Simulation summary

We ran r²SCAN+rVV10//rev-vdW-DF2 on the reaction NH2* → NH* + H* on Mo(110) precovered with 7.1 NH per nm² (surface cell area 1.12 nm²) (remark: the same calculation in rev-vdW-DF2 missed its lab check on clean surfaces' barriers; the layer rearranges into a higher form than its reference, and a lower one may exist; the layer has a lower arrangement that the search missed; the barrier may be too high, as the path starts above the reactants' lowest state; the layer rearranges into a lower form than its reference; the search may have missed a lower arrangement of the layer) and found that its reverse activation energy relative to the separately adsorbed products is 1.33 eV.
We ran RPBE//rev-vdW-DF2 on the reaction H2* + O* → OH* + H* on Ru(0001) precovered with 11.8 O per nm² (surface cell area 1.02 nm²) and found that its reverse activation energy relative to the separately adsorbed products is 1.68 eV.
We ran RPBE//rev-vdW-DF2 on SiH4* dissociation into SiH3* + H* on the Rh(111) surface at an acac coverage of 1.9 nm⁻² (1.57 nm² cell, acac: acetylacetonate) (remark: an adsorbed state may be short-lived; the saddle is mainly another motion than the bond's breaking) and found that its reverse activation energy relative to the separately adsorbed products is 1.84 eV.
We ran optB88-vdW//rev-vdW-DF2 on BH* dissociation into B* and H* on F-covered Ir(211) (14.6 F atoms nm⁻²) (surface cell area 1.09 nm²) (remark: the same calculation in rev-vdW-DF2 missed its lab check on clean surfaces' barriers; the layer rearranges into a higher form than its reference, and a lower one may exist; an adsorbed state may be short-lived; the layer has a lower arrangement that the search missed; the layer rearranges into a lower form than its reference; the products may have a lower form, or attract; the top lies below the separated reactants or products) and found that its reverse activation energy relative to the separately adsorbed products is -0.40 eV.